Calculated properties

Ir2BiAsS2 [P21] was studied in hybrid DFT (HSE06), where its volume equals 17.8 A^3/atom.
cubic AlCuGaPt [F-43m] was studied in N12, where its volume equals 13.8 A^3/atom.
hexagonal B2CeCu3 [P6/mmm] was studied in DFT (r2SCAN), where its volume equals 12.2 A^3/atom.
Pb2CdSnSe2S2 [Pm] (-1.6% biaxial strain in the (100) plane) was studied in SOGGA11, where its volume equals 24.6 A^3/atom.